1. HgSeCl (P1̄, no. 2): r²SCAN+rVV10 shifted to the HSE06 gap calculated absorption threshold measured from the band-gap energy 0.24 eV, direct absorption edge (α = 10 μm⁻¹) 2.53 eV, direct contribution to the absorption coefficient at 589 nm 5.7 per μm, η_max of an ideal 0.5 μm thick solar cell (direct transitions only) 24.5 %
2. C₁₂H₁₀Co₂O₁₁S₂ (C2/c, no. 15): r²SCAN+rVV10 second-order elastic constant C44 12.7 GPa, second-order elastic constant C55 22.0 GPa, second-order elastic constant C66 4.5 GPa, second-order elastic constant C15 33.6 GPa, second-order elastic constant C25 5.2 GPa, second-order elastic constant C35 9.1 GPa
3. LaGeBi (Cmcm): r²SCAN+rVV10 EFG Vzz (La) -3.92 ×10²¹ V/m², ηQ(La) 0.05, La quadrupolar coupling magnitude 19.5 MHz, highest-frequency La NQR line 4.19 MHz, EFG Vzz (Ge) -10.5 ×10²¹ V/m², ηQ(Ge) 0.18
4. CsCdAlCl₆ (P312, no. 149): r²SCAN+rVV10 valence-band separation Ev1 − Ev2 0.00 eV
5. CaSb2O4 (C2/m): r²SCAN+rVV10 Sb 5s PDOS per atom integrated over occupied states 1.4, occupied Sb 5s band centre relative to the VBM -6.19 eV, Sb 5p PDOS per atom integrated over occupied states 1.6, occupied Sb 5p band centre relative to the VBM -3.41 eV, O 2p PDOS per atom integrated over occupied states 5.1, occupied O 2p band centre relative to the VBM -2.83 eV
6. CaYS₂ (P4/mmm, no. 123): r2SCAN meta-GGA Y 4d PDOS per atom integrated over occupied states 2.2, S 3p PDOS per atom integrated over occupied states 5.0, centroid of the occupied S 3p PDOS (EF = 0) -5.12 eV
7. GdNi₁₂B₆ (R3̄m, no. 166): r2SCAN meta-GGA average Bader volume of Gd 16.4 Å³, average Bader volume of Ni 10.4 Å³, average Bader volume of B 7.8 Å³
8. SrAu₄In (F4̄3m, no. 216): r2SCAN meta-GGA (remark: metallic, and in good metals electrons carry most of the heat) electronic thermal conductivity at 300 K from the Wiedemann–Franz law (PBEsol) 12 W/m·K, K/G 6.11, longitudinal speed of sound 2.91 km/s, shear wave velocity 1.07 km/s, average sound velocity 1.21 km/s, Debye temperature 130 K, κ_min 0.37 W/m·K
9. SrCaPtGa (Amm2, no. 38): r2SCAN meta-GGA CIELAB lightness L* 75, color coordinate a* 2, CIE b* 3, C*ab 4
10. SrGe (Cmcm): r2SCAN meta-GGA shortest Ge–Ge bond length 2.58 angstrom, closest Sr–Ge contact distance 3.29 angstrom
11. CaYIn6 (P4/mmm): r2SCAN meta-GGA Ca 3d PDOS at EF (states/eV/Ca atom) 0.41, Y 4d PDOS at EF (states/eV/Y atom) 0.73, In 5s PDOS at EF (states/eV/In atom) 0.12, In 5p PDOS at EF (states/eV/In atom) 0.32
12. Ba3MnSb2O9 (C2/c): r²SCAN+U electron effective mass at 12° from the c axis 0.37 m0, electron effective mass along b 0.42 m0, CB effective mass me* at 12° from the a* direction 0.43 m0